Relaxed structures from a DFT study of an adlayer of CH3O on Rh(100)

They can include metastable forms and reference structures, such as a clean host or a free molecule. Learned potentials proposed many of the starting structures, and made any amorphous part.

A slab (C5H15O5Rh80), relaxed in rev-vdW-DF2 with the first 48 atoms held:
105
Lattice="10.7803 0 0 0 10.7803 0 0 0 25" pbc="T T F"
Rh 0 0 6
Rh 2.695 0 6
Rh 5.39 0 6
Rh 8.085 0 6
Rh 0 2.695 6
Rh 2.695 2.695 6
Rh 5.39 2.695 6
Rh 8.085 2.695 6
Rh 0 5.39 6
Rh 2.695 5.39 6
Rh 5.39 5.39 6
Rh 8.085 5.39 6
Rh 0 8.085 6
Rh 2.695 8.085 6
Rh 5.39 8.085 6
Rh 8.085 8.085 6
Rh 1.347 1.347 7.906
Rh 4.043 1.347 7.906
Rh 6.738 1.347 7.906
Rh 9.433 1.347 7.906
Rh 1.347 4.043 7.906
Rh 4.043 4.043 7.906
Rh 6.738 4.043 7.906
Rh 9.433 4.043 7.906
Rh 1.347 6.738 7.906
Rh 4.043 6.738 7.906
Rh 6.738 6.738 7.906
Rh 9.433 6.738 7.906
Rh 1.347 9.433 7.906
Rh 4.043 9.433 7.906
Rh 6.738 9.433 7.906
Rh 9.433 9.433 7.906
Rh 0 0 9.811
Rh 2.695 0 9.811
Rh 5.39 0 9.811
Rh 8.085 0 9.811
Rh 0 2.695 9.811
Rh 2.695 2.695 9.811
Rh 5.39 2.695 9.811
Rh 8.085 2.695 9.811
Rh 0 5.39 9.811
Rh 2.695 5.39 9.811
Rh 5.39 5.39 9.811
Rh 8.085 5.39 9.811
Rh 0 8.085 9.811
Rh 2.695 8.085 9.811
Rh 5.39 8.085 9.811
Rh 8.085 8.085 9.811
Rh 1.342 1.348 11.715
Rh 4.043 1.331 11.726
Rh 6.743 1.348 11.716
Rh 9.433 1.325 11.732
Rh 1.343 4.046 11.719
Rh 6.743 4.046 11.719
Rh 9.433 4.049 11.728
Rh 4.043 4.051 11.728
Rh 4.043 6.713 11.742
Rh 9.433 6.717 11.739
Rh 1.359 6.75 11.734
Rh 6.726 6.75 11.734
Rh 1.361 9.422 11.739
Rh 4.043 9.449 11.734
Rh 6.724 9.422 11.739
Rh 9.432 9.44 11.735
Rh 2.707 2.695 13.52
Rh 5.378 2.695 13.519
Rh 8.098 2.693 13.524
Rh 10.767 2.693 13.524
Rh 8.099 8.084 13.534
Rh 10.766 8.084 13.534
Rh 2.727 0.034 13.616
Rh 5.358 0.034 13.616
Rh 8.134 0.008 13.635
Rh 10.731 0.007 13.634
Rh 2.729 5.373 13.616
Rh 5.355 5.373 13.616
Rh 8.134 5.395 13.631
Rh 10.73 5.395 13.63
Rh 2.659 8.095 13.604
Rh 5.425 8.095 13.605
O 1.342 5.23 15.154
O 6.742 5.234 15.155
O 4.041 7.968 15.163
O 1.343 10.734 15.171
O 6.741 10.73 15.171
H 1.315 1.983 15.729
H 6.765 1.978 15.735
H 1.222 7.195 15.89
H 6.862 7.201 15.885
H 4.035 9.934 15.896
C 1.329 0.96 16.173
C 6.754 0.954 16.176
C 1.336 6.148 16.241
C 6.748 6.155 16.24
C 4.04 8.883 16.25
H 0.43 0.833 16.8
H 7.655 0.828 16.801
H 2.234 0.861 16.798
H 5.851 0.851 16.803
H 2.289 6.058 16.791
H 5.797 6.066 16.79
H 0.495 5.897 16.909
H 7.591 5.906 16.907
H 3.138 8.711 16.864
H 4.944 8.717 16.862

A slab (C5H15O5Rh80), relaxed in rev-vdW-DF2 with the first 48 atoms held:
105
Lattice="10.7803 0 0 0 10.7803 0 0 0 25" pbc="T T F"
Rh 0 0 6
Rh 2.695 0 6
Rh 5.39 0 6
Rh 8.085 0 6
Rh 0 2.695 6
Rh 2.695 2.695 6
Rh 5.39 2.695 6
Rh 8.085 2.695 6
Rh 0 5.39 6
Rh 2.695 5.39 6
Rh 5.39 5.39 6
Rh 8.085 5.39 6
Rh 0 8.085 6
Rh 2.695 8.085 6
Rh 5.39 8.085 6
Rh 8.085 8.085 6
Rh 1.347 1.347 7.906
Rh 4.043 1.347 7.906
Rh 6.738 1.347 7.906
Rh 9.433 1.347 7.906
Rh 1.347 4.043 7.906
Rh 4.043 4.043 7.906
Rh 6.738 4.043 7.906
Rh 9.433 4.043 7.906
Rh 1.347 6.738 7.906
Rh 4.043 6.738 7.906
Rh 6.738 6.738 7.906
Rh 9.433 6.738 7.906
Rh 1.347 9.433 7.906
Rh 4.043 9.433 7.906
Rh 6.738 9.433 7.906
Rh 9.433 9.433 7.906
Rh 0 0 9.811
Rh 2.695 0 9.811
Rh 5.39 0 9.811
Rh 8.085 0 9.811
Rh 0 2.695 9.811
Rh 2.695 2.695 9.811
Rh 5.39 2.695 9.811
Rh 8.085 2.695 9.811
Rh 0 5.39 9.811
Rh 2.695 5.39 9.811
Rh 5.39 5.39 9.811
Rh 8.085 5.39 9.811
Rh 0 8.085 9.811
Rh 2.695 8.085 9.811
Rh 5.39 8.085 9.811
Rh 8.085 8.085 9.811
Rh 4.025 1.341 11.722
Rh 6.75 1.349 11.718
Rh 9.451 1.337 11.731
Rh 1.337 1.357 11.721
Rh 1.334 4.036 11.717
Rh 4.059 4.044 11.722
Rh 6.75 4.026 11.731
Rh 9.416 4.052 11.726
Rh 1.352 6.748 11.737
Rh 4.061 6.723 11.738
Rh 9.413 6.728 11.733
Rh 6.732 6.754 11.736
Rh 1.354 9.408 11.746
Rh 4.026 9.442 11.729
Rh 6.733 9.415 11.736
Rh 9.452 9.442 11.729
Rh 5.399 0.015 13.534
Rh 2.707 2.712 13.534
Rh 5.38 2.671 13.537
Rh 0.019 5.39 13.526
Rh 2.685 5.369 13.535
Rh 8.067 10.778 13.527
Rh 2.744 0.033 13.617
Rh 10.753 0.01 13.601
Rh 0.043 2.727 13.61
Rh 8.043 2.676 13.614
Rh 5.34 5.371 13.614
Rh 8.114 5.4 13.598
Rh 0.035 8.071 13.622
Rh 2.656 8.07 13.624
Rh 5.427 8.118 13.623
Rh 8.048 8.113 13.618
O 6.731 5.226 15.148
O 9.439 2.58 15.156
O 4.041 7.956 15.161
O 9.429 7.975 15.168
O 1.356 10.688 15.161
H 9.535 4.564 15.843
H 9.305 9.96 15.849
H 1.471 1.884 15.864
H 6.708 7.172 15.932
H 4.139 9.917 15.906
C 1.365 0.841 16.232
C 9.437 3.524 16.221
C 9.426 8.923 16.228
C 6.712 6.113 16.259
C 4.032 8.868 16.252
H 0.418 0.759 16.794
H 8.49 3.434 16.779
H 3.08 8.765 16.799
H 10.38 8.854 16.778
H 2.212 0.612 16.901
H 10.286 3.307 16.891
H 5.805 5.916 16.855
H 7.609 5.934 16.876
H 4.873 8.624 16.925
H 8.588 8.691 16.909

A slab (C7H21O7Rh80), relaxed in rev-vdW-DF2 with the first 48 atoms held:
115
Lattice="10.7803 0 0 0 10.7803 0 0 0 25" pbc="T T F"
Rh 0 0 6
Rh 2.695 0 6
Rh 5.39 0 6
Rh 8.085 0 6
Rh 0 2.695 6
Rh 2.695 2.695 6
Rh 5.39 2.695 6
Rh 8.085 2.695 6
Rh 0 5.39 6
Rh 2.695 5.39 6
Rh 5.39 5.39 6
Rh 8.085 5.39 6
Rh 0 8.085 6
Rh 2.695 8.085 6
Rh 5.39 8.085 6
Rh 8.085 8.085 6
Rh 1.347 1.347 7.906
Rh 4.043 1.347 7.906
Rh 6.738 1.347 7.906
Rh 9.433 1.347 7.906
Rh 1.347 4.043 7.906
Rh 4.043 4.043 7.906
Rh 6.738 4.043 7.906
Rh 9.433 4.043 7.906
Rh 1.347 6.738 7.906
Rh 4.043 6.738 7.906
Rh 6.738 6.738 7.906
Rh 9.433 6.738 7.906
Rh 1.347 9.433 7.906
Rh 4.043 9.433 7.906
Rh 6.738 9.433 7.906
Rh 9.433 9.433 7.906
Rh 0 0 9.811
Rh 2.695 0 9.811
Rh 5.39 0 9.811
Rh 8.085 0 9.811
Rh 0 2.695 9.811
Rh 2.695 2.695 9.811
Rh 5.39 2.695 9.811
Rh 8.085 2.695 9.811
Rh 0 5.39 9.811
Rh 2.695 5.39 9.811
Rh 5.39 5.39 9.811
Rh 8.085 5.39 9.811
Rh 0 8.085 9.811
Rh 2.695 8.085 9.811
Rh 5.39 8.085 9.811
Rh 8.085 8.085 9.811
Rh 4.029 1.338 11.721
Rh 9.447 1.338 11.721
Rh 1.347 1.362 11.721
Rh 6.738 1.353 11.723
Rh 1.347 4.024 11.733
Rh 6.738 4.018 11.739
Rh 4.048 4.058 11.731
Rh 9.427 4.058 11.731
Rh 4.048 6.718 11.738
Rh 9.427 6.718 11.738
Rh 1.347 6.753 11.728
Rh 6.738 6.75 11.726
Rh 1.347 9.412 11.727
Rh 4.03 9.44 11.715
Rh 6.738 9.415 11.725
Rh 9.445 9.44 11.714
Rh 5.405 10.776 13.52
Rh 8.07 10.776 13.52
Rh 2.726 0.006 13.59
Rh 10.749 0.006 13.59
Rh 0.026 2.702 13.597
Rh 2.669 2.702 13.597
Rh 5.432 2.675 13.615
Rh 8.043 2.675 13.615
Rh 2.725 5.397 13.601
Rh 5.359 5.397 13.606
Rh 8.116 5.397 13.605
Rh 10.75 5.397 13.602
Rh 0.026 8.092 13.6
Rh 2.669 8.092 13.599
Rh 5.431 8.113 13.613
Rh 8.044 8.113 13.613
O 4.046 2.533 15.158
O 9.429 2.533 15.158
O 1.348 5.261 15.169
O 6.738 5.257 15.166
O 4.05 7.995 15.169
O 9.425 7.995 15.168
O 1.347 10.653 15.159
H 4.179 9.989 15.822
H 9.296 9.989 15.822
H 1.347 1.85 15.864
H 4.066 4.497 15.9
H 9.411 4.497 15.9
H 1.346 7.237 15.882
H 6.736 7.221 15.907
C 1.347 0.803 16.23
C 4.063 3.444 16.248
C 9.412 3.444 16.247
C 1.348 6.189 16.243
C 4.066 8.955 16.214
C 9.408 8.955 16.214
C 6.738 6.168 16.254
H 0.445 0.643 16.847
H 2.25 0.644 16.847
H 8.505 3.263 16.849
H 3.12 8.894 16.78
H 10.355 8.894 16.78
H 3.164 3.277 16.868
H 4.969 3.262 16.85
H 10.31 3.276 16.869
H 0.447 6.024 16.86
H 2.252 6.027 16.858
H 5.837 5.994 16.869
H 7.641 5.997 16.866
H 4.914 8.736 16.887
H 8.56 8.736 16.887

A slab (C7H21O7Rh80), relaxed in rev-vdW-DF2 with the first 48 atoms held:
115
Lattice="10.7803 0 0 0 10.7803 0 0 0 25" pbc="T T F"
Rh 0 0 6
Rh 2.695 0 6
Rh 5.39 0 6
Rh 8.085 0 6
Rh 0 2.695 6
Rh 2.695 2.695 6
Rh 5.39 2.695 6
Rh 8.085 2.695 6
Rh 0 5.39 6
Rh 2.695 5.39 6
Rh 5.39 5.39 6
Rh 8.085 5.39 6
Rh 0 8.085 6
Rh 2.695 8.085 6
Rh 5.39 8.085 6
Rh 8.085 8.085 6
Rh 1.347 1.347 7.906
Rh 4.043 1.347 7.906
Rh 6.738 1.347 7.906
Rh 9.433 1.347 7.906
Rh 1.347 4.043 7.906
Rh 4.043 4.043 7.906
Rh 6.738 4.043 7.906
Rh 9.433 4.043 7.906
Rh 1.347 6.738 7.906
Rh 4.043 6.738 7.906
Rh 6.738 6.738 7.906
Rh 9.433 6.738 7.906
Rh 1.347 9.433 7.906
Rh 4.043 9.433 7.906
Rh 6.738 9.433 7.906
Rh 9.433 9.433 7.906
Rh 0 0 9.811
Rh 2.695 0 9.811
Rh 5.39 0 9.811
Rh 8.085 0 9.811
Rh 0 2.695 9.811
Rh 2.695 2.695 9.811
Rh 5.39 2.695 9.811
Rh 8.085 2.695 9.811
Rh 0 5.39 9.811
Rh 2.695 5.39 9.811
Rh 5.39 5.39 9.811
Rh 8.085 5.39 9.811
Rh 0 8.085 9.811
Rh 2.695 8.085 9.811
Rh 5.39 8.085 9.811
Rh 8.085 8.085 9.811
Rh 4.06 1.343 11.748
Rh 9.426 1.319 11.728
Rh 1.336 1.352 11.712
Rh 6.74 1.366 11.73
Rh 1.332 4.033 11.713
Rh 4.026 4.043 11.717
Rh 6.755 4.037 11.72
Rh 9.446 4.05 11.709
Rh 4.041 6.712 11.74
Rh 6.722 6.735 11.742
Rh 9.446 6.733 11.715
Rh 1.357 6.762 11.722
Rh 1.355 9.417 11.74
Rh 6.732 9.406 11.748
Rh 9.428 9.447 11.733
Rh 4.05 9.452 11.738
Rh 2.691 2.689 13.518
Rh 8.088 5.392 13.514
Rh 2.731 0.028 13.618
Rh 5.354 0.022 13.626
Rh 8.115 0.005 13.604
Rh 10.755 0.011 13.602
Rh 0.027 2.708 13.592
Rh 5.37 2.673 13.604
Rh 8.065 2.709 13.585
Rh 2.716 5.386 13.589
Rh 5.394 5.405 13.602
Rh 10.753 5.399 13.584
Rh 0.027 8.093 13.598
Rh 2.669 8.097 13.605
Rh 5.43 8.073 13.622
Rh 8.048 8.067 13.617
O 9.42 2.623 15.166
O 5.543 4.043 15.174
O 1.34 5.248 15.161
O 4.042 7.929 15.169
O 9.434 7.926 15.163
O 6.751 10.642 15.172
O 1.348 10.692 15.177
H 1.452 1.907 15.832
H 9.279 4.631 15.776
H 6.755 1.817 15.943
H 3.582 3.938 15.926
H 1.357 7.225 15.87
H 4.063 9.887 15.926
H 9.414 9.892 15.9
C 1.357 0.871 16.223
C 9.366 3.601 16.192
C 1.341 6.178 16.235
C 6.773 0.762 16.272
C 4.63 4.063 16.264
C 4.059 8.832 16.265
C 9.422 8.84 16.25
H 0.415 0.798 16.794
H 8.487 3.404 16.831
H 10.288 3.546 16.798
H 4.724 5.028 16.791
H 0.431 6.027 16.842
H 5.892 0.566 16.909
H 7.691 0.588 16.861
H 2.211 0.662 16.893
H 2.236 6.005 16.859
H 4.966 8.645 16.867
H 3.16 8.661 16.884
H 8.52 8.657 16.86
H 10.325 8.678 16.866
H 4.886 3.243 16.958

A slab (C7H21O7Rh80), relaxed in rev-vdW-DF2 with the first 48 atoms held:
115
Lattice="10.7803 0 0 0 10.7803 0 0 0 25" pbc="T T F"
Rh 0 0 6
Rh 2.695 0 6
Rh 5.39 0 6
Rh 8.085 0 6
Rh 0 2.695 6
Rh 2.695 2.695 6
Rh 5.39 2.695 6
Rh 8.085 2.695 6
Rh 0 5.39 6
Rh 2.695 5.39 6
Rh 5.39 5.39 6
Rh 8.085 5.39 6
Rh 0 8.085 6
Rh 2.695 8.085 6
Rh 5.39 8.085 6
Rh 8.085 8.085 6
Rh 1.347 1.347 7.906
Rh 4.043 1.347 7.906
Rh 6.738 1.347 7.906
Rh 9.433 1.347 7.906
Rh 1.347 4.043 7.906
Rh 4.043 4.043 7.906
Rh 6.738 4.043 7.906
Rh 9.433 4.043 7.906
Rh 1.347 6.738 7.906
Rh 4.043 6.738 7.906
Rh 6.738 6.738 7.906
Rh 9.433 6.738 7.906
Rh 1.347 9.433 7.906
Rh 4.043 9.433 7.906
Rh 6.738 9.433 7.906
Rh 9.433 9.433 7.906
Rh 0 0 9.811
Rh 2.695 0 9.811
Rh 5.39 0 9.811
Rh 8.085 0 9.811
Rh 0 2.695 9.811
Rh 2.695 2.695 9.811
Rh 5.39 2.695 9.811
Rh 8.085 2.695 9.811
Rh 0 5.39 9.811
Rh 2.695 5.39 9.811
Rh 5.39 5.39 9.811
Rh 8.085 5.39 9.811
Rh 0 8.085 9.811
Rh 2.695 8.085 9.811
Rh 5.39 8.085 9.811
Rh 8.085 8.085 9.811
Rh 1.362 1.344 11.741
Rh 4.05 1.32 11.748
Rh 9.413 1.344 11.72
Rh 6.727 1.374 11.728
Rh 1.355 4.008 11.738
Rh 6.717 4.041 11.749
Rh 9.448 4.045 11.715
Rh 4.033 4.067 11.741
Rh 4.01 6.744 11.742
Rh 6.755 6.735 11.714
Rh 9.456 6.72 11.712
Rh 1.345 6.757 11.723
Rh 1.33 9.432 11.713
Rh 4.074 9.423 11.735
Rh 6.741 9.405 11.731
Rh 9.41 9.448 11.709
Rh 10.775 0.003 13.515
Rh 8.091 5.385 13.518
Rh 2.686 0.018 13.602
Rh 8.112 0.013 13.59
Rh 0.033 2.68 13.616
Rh 2.656 2.681 13.617
Rh 5.421 2.721 13.625
Rh 8.051 2.725 13.614
Rh 2.711 5.401 13.6
Rh 5.412 5.366 13.611
Rh 10.747 5.397 13.593
Rh 0.018 8.098 13.58
Rh 2.694 8.069 13.591
Rh 5.409 8.095 13.597
Rh 8.071 8.086 13.591
Rh 5.37 10.779 13.598
O 4.028 2.527 15.172
O 9.43 2.567 15.169
O 1.332 5.252 15.166
O 5.277 6.735 15.184
O 9.452 8 15.167
O 2.516 9.435 15.169
O 6.75 10.641 15.169
H 9.597 10.008 15.777
H 6.723 1.831 15.895
H 9.344 4.548 15.864
H 7.253 6.598 15.896
H 1.319 7.21 15.929
H 4.469 9.431 15.947
H 3.995 4.474 15.965
C 9.435 3.505 16.235
C 9.502 8.979 16.193
C 6.748 0.781 16.251
C 3.983 3.414 16.283
C 1.333 6.156 16.262
C 6.212 6.726 16.254
C 3.412 9.463 16.273
H 10.38 3.409 16.798
H 6.14 7.682 16.804
H 10.376 8.778 16.838
H 8.576 8.927 16.793
H 3.238 10.39 16.846
H 5.858 0.596 16.878
H 7.662 0.632 16.852
H 3.06 3.221 16.856
H 4.86 3.221 16.927
H 8.582 3.289 16.904
H 5.963 5.895 16.938
H 0.44 5.967 16.885
H 2.242 5.982 16.867
H 3.212 8.589 16.919

A slab (C7H21O7Rh80), relaxed in rev-vdW-DF2 with the first 48 atoms held:
115
Lattice="10.7803 0 0 0 10.7803 0 0 0 25" pbc="T T F"
Rh 0 0 6
Rh 2.695 0 6
Rh 5.39 0 6
Rh 8.085 0 6
Rh 0 2.695 6
Rh 2.695 2.695 6
Rh 5.39 2.695 6
Rh 8.085 2.695 6
Rh 0 5.39 6
Rh 2.695 5.39 6
Rh 5.39 5.39 6
Rh 8.085 5.39 6
Rh 0 8.085 6
Rh 2.695 8.085 6
Rh 5.39 8.085 6
Rh 8.085 8.085 6
Rh 1.347 1.347 7.906
Rh 4.043 1.347 7.906
Rh 6.738 1.347 7.906
Rh 9.433 1.347 7.906
Rh 1.347 4.043 7.906
Rh 4.043 4.043 7.906
Rh 6.738 4.043 7.906
Rh 9.433 4.043 7.906
Rh 1.347 6.738 7.906
Rh 4.043 6.738 7.906
Rh 6.738 6.738 7.906
Rh 9.433 6.738 7.906
Rh 1.347 9.433 7.906
Rh 4.043 9.433 7.906
Rh 6.738 9.433 7.906
Rh 9.433 9.433 7.906
Rh 0 0 9.811
Rh 2.695 0 9.811
Rh 5.39 0 9.811
Rh 8.085 0 9.811
Rh 0 2.695 9.811
Rh 2.695 2.695 9.811
Rh 5.39 2.695 9.811
Rh 8.085 2.695 9.811
Rh 0 5.39 9.811
Rh 2.695 5.39 9.811
Rh 5.39 5.39 9.811
Rh 8.085 5.39 9.811
Rh 0 8.085 9.811
Rh 2.695 8.085 9.811
Rh 5.39 8.085 9.811
Rh 8.085 8.085 9.811
Rh 4.042 1.327 11.727
Rh 9.433 1.33 11.725
Rh 1.36 1.355 11.714
Rh 6.725 1.355 11.715
Rh 1.361 4.033 11.721
Rh 6.724 4.033 11.721
Rh 9.433 4.048 11.723
Rh 4.043 4.058 11.721
Rh 4.043 6.719 11.733
Rh 9.433 6.713 11.739
Rh 1.342 6.753 11.731
Rh 6.743 6.753 11.731
Rh 1.342 9.413 11.738
Rh 4.043 9.448 11.728
Rh 6.743 9.413 11.738
Rh 9.433 9.446 11.726
Rh 8.1 2.691 13.52
Rh 10.765 2.691 13.52
Rh 2.721 0.008 13.6
Rh 5.365 0.008 13.6
Rh 8.126 0.028 13.614
Rh 10.74 0.028 13.613
Rh 2.663 2.702 13.59
Rh 5.421 2.702 13.59
Rh 2.721 5.398 13.597
Rh 5.364 5.398 13.597
Rh 8.127 5.37 13.615
Rh 10.738 5.37 13.616
Rh 0.031 8.093 13.605
Rh 2.665 8.092 13.601
Rh 5.42 8.092 13.602
Rh 8.054 8.093 13.606
O 4.041 2.574 15.161
O 1.344 5.232 15.158
O 6.741 5.231 15.159
O 4.042 7.962 15.17
O 9.433 7.954 15.166
O 1.342 10.693 15.169
O 6.745 10.697 15.169
H 1.211 1.908 15.82
H 6.879 1.914 15.814
H 4.048 4.555 15.855
H 1.328 7.197 15.897
H 6.759 7.198 15.896
H 4.041 9.941 15.875
H 9.435 9.918 15.906
C 1.328 0.874 16.213
C 6.76 0.881 16.21
C 4.04 3.51 16.227
C 1.33 6.145 16.247
C 6.758 6.146 16.246
C 4.041 8.894 16.241
C 9.433 8.865 16.254
H 2.279 0.817 16.773
H 5.808 0.829 16.769
H 4.939 3.35 16.849
H 3.133 3.36 16.839
H 7.665 5.966 16.849
H 0.485 0.654 16.892
H 7.602 0.661 16.89
H 0.424 5.966 16.851
H 2.229 5.978 16.866
H 5.859 5.979 16.867
H 3.139 8.733 16.858
H 4.944 8.734 16.858
H 8.531 8.693 16.867
H 10.335 8.692 16.868

A slab (C8H24O8Rh80), relaxed in rev-vdW-DF2 with the first 48 atoms held:
120
Lattice="10.7803 0 0 0 10.7803 0 0 0 25" pbc="T T F"
Rh 0 0 6
Rh 2.695 0 6
Rh 5.39 0 6
Rh 8.085 0 6
Rh 0 2.695 6
Rh 2.695 2.695 6
Rh 5.39 2.695 6
Rh 8.085 2.695 6
Rh 0 5.39 6
Rh 2.695 5.39 6
Rh 5.39 5.39 6
Rh 8.085 5.39 6
Rh 0 8.085 6
Rh 2.695 8.085 6
Rh 5.39 8.085 6
Rh 8.085 8.085 6
Rh 1.347 1.347 7.906
Rh 4.043 1.347 7.906
Rh 6.738 1.347 7.906
Rh 9.433 1.347 7.906
Rh 1.347 4.043 7.906
Rh 4.043 4.043 7.906
Rh 6.738 4.043 7.906
Rh 9.433 4.043 7.906
Rh 1.347 6.738 7.906
Rh 4.043 6.738 7.906
Rh 6.738 6.738 7.906
Rh 9.433 6.738 7.906
Rh 1.347 9.433 7.906
Rh 4.043 9.433 7.906
Rh 6.738 9.433 7.906
Rh 9.433 9.433 7.906
Rh 0 0 9.811
Rh 2.695 0 9.811
Rh 5.39 0 9.811
Rh 8.085 0 9.811
Rh 0 2.695 9.811
Rh 2.695 2.695 9.811
Rh 5.39 2.695 9.811
Rh 8.085 2.695 9.811
Rh 0 5.39 9.811
Rh 2.695 5.39 9.811
Rh 5.39 5.39 9.811
Rh 8.085 5.39 9.811
Rh 0 8.085 9.811
Rh 2.695 8.085 9.811
Rh 5.39 8.085 9.811
Rh 8.085 8.085 9.811
Rh 4.043 1.326 11.729
Rh 9.433 1.326 11.729
Rh 1.348 1.359 11.721
Rh 6.738 1.359 11.722
Rh 1.347 4.021 11.729
Rh 6.738 4.021 11.729
Rh 4.043 4.054 11.721
Rh 9.433 4.055 11.722
Rh 1.347 6.749 11.722
Rh 4.043 6.716 11.729
Rh 6.738 6.749 11.722
Rh 9.433 6.716 11.729
Rh 1.347 9.411 11.729
Rh 4.043 9.444 11.722
Rh 6.738 9.412 11.729
Rh 9.433 9.444 11.721
Rh 2.725 0.003 13.597
Rh 5.36 0.003 13.597
Rh 8.116 0.003 13.597
Rh 10.75 0.003 13.597
Rh 0.03 2.698 13.597
Rh 2.665 2.698 13.597
Rh 5.42 2.698 13.597
Rh 8.055 2.698 13.597
Rh 2.725 5.393 13.597
Rh 5.36 5.393 13.597
Rh 8.116 5.393 13.597
Rh 10.75 5.393 13.597
Rh 0.03 8.088 13.597
Rh 2.665 8.088 13.597
Rh 5.421 8.088 13.597
Rh 8.055 8.088 13.597
O 4.043 2.559 15.164
O 9.434 2.559 15.164
O 1.349 5.255 15.164
O 6.737 5.255 15.164
O 4.043 7.949 15.164
O 9.433 7.95 15.164
O 1.347 10.645 15.165
O 6.738 10.645 15.165
H 1.348 1.841 15.874
H 6.739 1.841 15.874
H 4.043 4.535 15.875
H 9.435 4.535 15.877
H 1.349 7.231 15.874
H 6.739 7.231 15.875
H 4.042 9.925 15.874
H 9.433 9.925 15.875
C 1.348 0.794 16.238
C 6.738 0.793 16.238
C 4.043 3.487 16.237
C 9.434 3.486 16.238
C 1.349 6.183 16.237
C 6.737 6.182 16.238
C 4.043 8.877 16.237
C 9.433 8.877 16.237
H 0.446 0.633 16.855
H 2.25 0.632 16.855
H 5.835 0.632 16.855
H 7.64 0.631 16.855
H 3.141 3.325 16.855
H 4.946 3.325 16.854
H 8.532 3.324 16.856
H 10.337 3.324 16.856
H 0.447 6.022 16.854
H 2.251 6.022 16.854
H 5.834 6.021 16.854
H 7.639 6.019 16.856
H 3.141 8.715 16.855
H 4.946 8.717 16.853
H 8.531 8.716 16.855
H 10.335 8.716 16.854

A slab (C8H24O8Rh80), relaxed in rev-vdW-DF2 with the first 48 atoms held:
120
Lattice="10.7803 0 0 0 10.7803 0 0 0 25" pbc="T T F"
Rh 0 0 6
Rh 2.695 0 6
Rh 5.39 0 6
Rh 8.085 0 6
Rh 0 2.695 6
Rh 2.695 2.695 6
Rh 5.39 2.695 6
Rh 8.085 2.695 6
Rh 0 5.39 6
Rh 2.695 5.39 6
Rh 5.39 5.39 6
Rh 8.085 5.39 6
Rh 0 8.085 6
Rh 2.695 8.085 6
Rh 5.39 8.085 6
Rh 8.085 8.085 6
Rh 1.347 1.347 7.906
Rh 4.043 1.347 7.906
Rh 6.738 1.347 7.906
Rh 9.433 1.347 7.906
Rh 1.347 4.043 7.906
Rh 4.043 4.043 7.906
Rh 6.738 4.043 7.906
Rh 9.433 4.043 7.906
Rh 1.347 6.738 7.906
Rh 4.043 6.738 7.906
Rh 6.738 6.738 7.906
Rh 9.433 6.738 7.906
Rh 1.347 9.433 7.906
Rh 4.043 9.433 7.906
Rh 6.738 9.433 7.906
Rh 9.433 9.433 7.906
Rh 0 0 9.811
Rh 2.695 0 9.811
Rh 5.39 0 9.811
Rh 8.085 0 9.811
Rh 0 2.695 9.811
Rh 2.695 2.695 9.811
Rh 5.39 2.695 9.811
Rh 8.085 2.695 9.811
Rh 0 5.39 9.811
Rh 2.695 5.39 9.811
Rh 5.39 5.39 9.811
Rh 8.085 5.39 9.811
Rh 0 8.085 9.811
Rh 2.695 8.085 9.811
Rh 5.39 8.085 9.811
Rh 8.085 8.085 9.811
Rh 4.043 1.328 11.729
Rh 9.433 1.328 11.729
Rh 1.348 1.361 11.722
Rh 6.738 1.361 11.722
Rh 1.347 4.023 11.729
Rh 6.737 4.023 11.729
Rh 4.042 4.056 11.722
Rh 9.433 4.056 11.722
Rh 4.043 6.718 11.729
Rh 9.433 6.718 11.729
Rh 1.347 6.751 11.722
Rh 6.738 6.751 11.722
Rh 1.347 9.413 11.729
Rh 4.043 9.446 11.722
Rh 6.737 9.413 11.729
Rh 9.433 9.446 11.722
Rh 2.725 0.005 13.597
Rh 5.36 0.005 13.597
Rh 8.115 0.005 13.597
Rh 10.75 0.005 13.597
Rh 0.03 2.7 13.597
Rh 2.666 2.7 13.597
Rh 5.42 2.701 13.597
Rh 8.055 2.7 13.597
Rh 2.725 5.395 13.597
Rh 5.36 5.395 13.597
Rh 8.115 5.395 13.597
Rh 10.751 5.396 13.597
Rh 0.03 8.091 13.597
Rh 2.665 8.091 13.597
Rh 5.42 8.09 13.597
Rh 8.055 8.09 13.597
O 4.043 2.564 15.165
O 9.433 2.565 15.165
O 1.348 5.26 15.165
O 6.737 5.258 15.165
O 4.042 7.955 15.165
O 9.433 7.955 15.165
O 1.347 10.65 15.165
O 6.738 10.65 15.165
H 1.348 1.846 15.874
H 6.745 1.847 15.875
H 4.042 4.541 15.875
H 9.433 4.542 15.872
H 1.348 7.237 15.873
H 6.738 7.235 15.874
H 4.042 9.932 15.873
H 9.431 9.932 15.874
C 1.347 0.798 16.238
C 6.738 0.798 16.238
C 4.043 3.492 16.238
C 9.434 3.494 16.237
C 1.348 6.189 16.237
C 6.738 6.187 16.238
C 4.042 8.884 16.237
C 9.432 8.884 16.238
H 0.444 0.637 16.854
H 2.249 0.635 16.855
H 5.832 0.641 16.851
H 7.637 0.632 16.859
H 3.14 3.33 16.854
H 4.945 3.331 16.854
H 8.532 3.332 16.855
H 10.338 3.334 16.852
H 0.445 6.027 16.854
H 2.25 6.027 16.854
H 5.835 6.025 16.854
H 7.64 6.025 16.854
H 3.14 8.722 16.854
H 4.946 8.723 16.853
H 8.529 8.722 16.854
H 10.335 8.723 16.854
